gaseous CrO2(NH2)2⁺, doublet, cation of: diamidodioxochromium by ωB97X-D3(BJ) => Hirshfeld atomic charge of Cr 0.83 e, Hirshfeld net atomic charge on each oxygen -0.21 e, Hirshfeld q(NH2) per ligand 0.30 e, Hirshfeld spin population on the Cr atom -0.42, integrated spin density on each O atom (Hirshfeld partitioning) 0.04, sum of Hirshfeld atomic spin populations within each NH2 ligand 0.67